At the r2SCAN+U with the gap of HSE06, with independent particles level, strontium nickel molybdenum oxide (Sr₂NiMoO₆) (I4/m, tetragonal) shows a thin-film extinction coefficient (k) at λ = 248 nm of 1.60 and a film n at 248 nm of 2.75. At the r2SCAN, with independent particles level, silver rhodium fluoride (Ag₆RhF₁₂) (R-3, rhombohedral) shows a thin-film extinction coefficient (k) at λ = 248 nm of 0.20 and a film n at 248 nm of 1.48. According to r2SCAN, with independent particles, calcium aluminum oxide (Ca₂AlO₄) (I4/mmm, tetragonal) has a thin-film extinction coefficient (k) at λ = 248 nm of 0.00 and a film n at 248 nm of 1.80. At the r2SCAN+U with the gap of HSE06, with independent particles level, triclinic NiV₂O₆ shows a thin-film extinction coefficient (k) at λ = 248 nm of 1.36 and a film n at 248 nm of 2.80. According to r2SCAN, with independent particles, LiSc₅In₃ intermetallic (P6₃/mcm, hexagonal) has a thin-film extinction coefficient (k) at λ = 248 nm of 1.91 and a film n at 248 nm of 2.04. According to r2SCAN+rVV10 with the gap of HSE06, with independent particles, Sn₃Te₂Se (Pnma, orthorhombic) has a thin-film extinction coefficient (k) at λ = 248 nm of 2.73 and a film n at 248 nm of 1.49. At the r2SCAN+rVV10, with independent particles level, Lu7Ni2Te2 (Imm2) shows a thin-film extinction coefficient (k) at λ = 248 nm of 1.81 and a film n at 248 nm of 2.18. According to r2SCAN, with independent particles, Hf₄NiIr intermetallic (F-43m, cubic) has a thin-film extinction coefficient (k) at λ = 248 nm of 2.22 and a film n at 248 nm of 2.21. According to r2SCAN, with independent particles, strontium ruthenium oxide (Sr₃Ru₂O₇) (I4/mmm, tetragonal) has a thin-film extinction coefficient (k) at λ = 248 nm of 0.55 and a film n at 248 nm of 2.14. At the r2SCAN with the gap of HSE06, with independent particles level, holmium silver oxide (Ho₂AgO₄) (Cmce, orthorhombic) shows a thin-film extinction coefficient (k) at λ = 248 nm of 0.33 and a film n at 248 nm of 1.75. According to r2SCAN+rVV10, with independent particles, L10 AgSbTe₂ has a thin-film extinction coefficient (k) at λ = 248 nm of 1.86 and a film n at 248 nm of 1.16. At the r2SCAN, with independent particles level, iridium silicide (Ir₂Si) (Pnma, orthorhombic) shows a thin-film extinction coefficient (k) at λ = 248 nm of 2.19 and a film n at 248 nm of 2.53. According to r2SCAN, with independent particles, strontium silver silicide (SrAg₂Si₂) (I4/mmm, tetragonal) has a thin-film extinction coefficient (k) at λ = 248 nm of 2.22 and a film n at 248 nm of 1.57. At the r2SCAN+rVV10, with independent particles level, scandium rhodium zinc boride (Sc₂Rh₅ZnB₂) (P4/mbm, tetragonal) shows a thin-film extinction coefficient (k) at λ = 248 nm of 2.44 and a film n at 248 nm of 2.21. At the r2SCAN, with independent particles level, L12 Cu3Al (Pm-3m) shows a thin-film extinction coefficient (k) at λ = 248 nm of 2.04 and a film n at 248 nm of 1.67. According to r2SCAN with the gap of HSE06, with independent particles, MgB2C2 (Pnnm) has a thin-film extinction coefficient (k) at λ = 248 nm of 1.45 and a film n at 248 nm of 2.24. At the r2SCAN, with independent particles level, FeCo₅Ga₂ intermetallic (P4/mmm, tetragonal) shows a thin-film extinction coefficient (k) at λ = 248 nm of 1.85 and a film n at 248 nm of 1.87. At the r2SCAN+U with the gap of HSE06, with independent particles level, calcium cobalt oxide (Ca₄CoO₆) (R-3c, rhombohedral) shows a thin-film extinction coefficient (k) at λ = 248 nm of 0.73 and a film n at 248 nm of 1.85. According to r2SCAN+U with the gap of HSE06, with independent particles, O'3-NaNiO2 (C2/m) has a thin-film extinction coefficient (k) at λ = 248 nm of 1.08 and a film n at 248 nm of 2.23. At the r2SCAN, with independent particles level, Fe₆CoAl intermetallic (R-3m, rhombohedral) shows a thin-film extinction coefficient (k) at λ = 248 nm of 2.18 and a film n at 248 nm of 1.37. At the r2SCAN+rVV10, with independent particles level, cesium tin telluride (CsSn₆Te₈) (Immm, orthorhombic) shows a thin-film extinction coefficient (k) at λ = 248 nm of 1.81 and a film n at 248 nm of 1.21. At the r2SCAN+D4, with independent particles level, Bi₄Te₂Se (R-3m, rhombohedral) shows a thin-film extinction coefficient (k) at λ = 248 nm of 2.19 and a film n at 248 nm of 0.72. According to r2SCAN, with independent particles, palladium tin selenide (PdSnSe) (P2₁3, cubic) has a thin-film extinction coefficient (k) at λ = 248 nm of 2.17 and a film n at 248 nm of 1.67. According to r2SCAN, with independent particles, scandium titanium oxide (ScTiO) (P4/nmm, tetragonal) has a thin-film extinction coefficient (k) at λ = 248 nm of 1.92 and a film n at 248 nm of 1.48. At the r2SCAN with the gap of HSE06, with independent particles level, Fe₂TeO₆ (P4₂/mnm, tetragonal) shows a thin-film extinction coefficient (k) at λ = 248 nm of 1.07 and a film n at 248 nm of 2.78. At the r2SCAN+U with the gap of HSE06, with independent particles level, tin vanadium oxide (SnVO₄) (Cmmm, orthorhombic) shows a thin-film extinction coefficient (k) at λ = 248 nm of 0.83 and a film n at 248 nm of 2.62. According to r2SCAN+rVV10, with independent particles, Sn₄SbTe₇ (P-3m1, trigonal) has a thin-film extinction coefficient (k) at λ = 248 nm of 2.17 and a film n at 248 nm of 1.03. According to r2SCAN+U with the gap of HSE06, with independent particles, Ca₂NiTeO₆ (P2₁/c, monoclinic) has a thin-film extinction coefficient (k) at λ = 248 nm of 0.16 and a film n at 248 nm of 2.42. According to r2SCAN, with independent particles, ZrIrSn (P-62m) has a thin-film extinction coefficient (k) at λ = 248 nm of 2.80 and a film n at 248 nm of 2.10. According to r2SCAN with the gap of HSE06, with independent particles, NiAs₂O₄ (P4₂/mbc, tetragonal) has a thin-film extinction coefficient (k) at λ = 248 nm of 0.29 and a film n at 248 nm of 2.45. At the r2SCAN, with independent particles level, hcp Pd (P63/mmc) shows a thin-film extinction coefficient (k) at λ = 248 nm of 2.13 and a film n at 248 nm of 1.26. At the r2SCAN+U with the gap of HSE06, with independent particles level, rubidium chromium uranium oxide (RbCrUO₆) (P2₁/c, monoclinic) shows a thin-film extinction coefficient (k) at λ = 248 nm of 0.65 and a film n at 248 nm of 2.33.